Computed values

wurtzite aluminum nitride (P63mc, no. 186), Be on the Al site next to Be on the Al site, charge -1, spin 1/2, about Cs symmetry, nucleus: Al with 4 N at 1.87 to 1.91 Å, 1.88 Å from the atom with the most spin, mean of 2 alike; PBEsol on HSE06 geometries; ²⁷Al quadrupolar coupling constant: 4.39 MHz; atomic spin population (Voronoi partitioning): 0.002 electrons
θ-alumina, Hf on the Al site next to Si on the Al site, charge -1, spin 1/2, on the Al site with 4 O at a mean 1.77 Å and the Al site with 6 O at a mean 1.93 Å, about Cs symmetry, nucleus: Al with 4 O at 1.76 to 1.81 Å, 2.98 Å from the atom with the most spin, mean of 2 alike; hybrid DFT (HSE06); ²⁷Al quadrupolar coupling constant: -5.55 MHz; electric field gradient asymmetry parameter: 0.71; atomic spin population (Voronoi partitioning): 0.162 electrons; N_s↑ − N_s↓ in the atom's PAW sphere: 0.007 electrons; p contribution to the site's PAW-sphere spin magnetisation: 0.021 electrons; d contribution to the site's PAW-sphere spin magnetisation: 0.016 electrons